DFT results

Compound, Symmetry, System, Method, Remark, Mean Fermi velocity vF [×10⁵ m/s]
dhcp lanthanum, "P6₃/mmc, #194", structure optimized with r2SCAN, r²SCAN + SOC, the structure isn't fully relaxed; the lattice has imaginary phonons at 295 K in one or more functionals, 3.85
CsCl-type CaHg, Pm-3m, r2SCAN structure, r²SCAN, -, 9.57
SrAuCd, Pnma, "r2SCAN structure, axes b < a < c", GGA-PBEsol, -, 5.97
NiBi₂, "C2/m, #12", "structure optimized with r2SCAN, axes chosen so that a > c > b", r²SCAN + SOC, -, 4.80
Ca₅Cu₂Cd, "I4/mcm, #140", structure optimized with r2SCAN, r²SCAN, -, 4.49
L21 Ni₂TaGa, -, structure optimized with r2SCAN, LAK, the lattice has imaginary phonons at 295 K in one or more functionals, 4.42
AuTe₂I, "Pmma, #51", "structure optimized with r2SCAN, axes chosen so that a > c > b", HSE, "without dispersion, so weakly bound layers or chains may lie too far apart; its Fermi surface is small, so slight doping could change this greatly", 4.67
LaPdSn₂, "Cmcm, #63", "r²SCAN geometry, a < c < b setting", LAK, -, 6.74
Hf₅Ir₃, "P6₃/mcm, #193", structure optimized with r2SCAN, HSE, -, 2.56
ScAuAl, "P6̄2c, #190", structure optimized with r2SCAN, GGA-PBEsol, -, 3.96
D88 pentatitanium trisilicide, -, structure optimized with r2SCAN, GGA-PBEsol, -, 2.72
Y3ReB7, Cmcm, "r2SCAN structure, axes a < c < b", HSE, -, 3.36
CaSn, "Cmcm, #63", "r2SCAN-relaxed structure, c < a < b", r²SCAN + SOC, -, 5.40
Cs₅Hg₁₉, "I4/m, #87", structure optimized with r2SCAN, HSE, -, 4.95
A15 V₃Sb, "Pm3̄n, #223", structure optimized with r2SCAN, GGA-PBEsol, -, 2.30
SrRh2As2, I4/mmm, r2SCAN structure, LAK, -, 5.33
Ti₂P, "P6̄2m, #189", structure optimized with r2SCAN, LAK, -, 2.27
BaGa₂H₂, "P3̄m1, #164", structure optimized with r2SCAN, GGA-PBEsol, -, 5.59
ZrCd, "P4/nmm, #129", structure optimized with r2SCAN, GGA-PBEsol, -, 5.41
Sm-type lithium, -, structure optimized with r2SCAN, r²SCAN, -, 9.13
La7Pt3, P63mc, r2SCAN structure, HSE, -, 2.49
YOsB₂, "Pnma, #62", r2SCAN-optimized geometry with lattice parameters b < a < c, r²SCAN + SOC, -, 1.87
Ba₃Al₅, "P6₃/mmc, #194", structure optimized with r2SCAN, GGA-PBEsol, -, 3.88
L21 Cu₂TiIn, -, structure optimized with r2SCAN, LAK, -, 5.17